When the point defect Sr_Ca in cubic perovskite calcium metastannate (1 in 8) is calculated with LAK (remark: doubtful: it includes the strain energy of another functional's geometry), the substitutional energy is -0.62 eV.
We ran r²SCAN on F substituting for O in IrO2 (P42/mnm) (1 in 16) and found that its substitutional energy is 0.07 eV.
When Mn substituting for Si in Ge7Si (P3m1) (1 in 4) is calculated with GGA-PBEsol (remark: doubtful), the substitutional energy is 1.76 eV.
We ran r²SCAN on the point defect Ba_K in perovskite potassium magnesium hydride (1 in 8) (remark: doubtful) and found that its substitutional energy is 0.29 eV.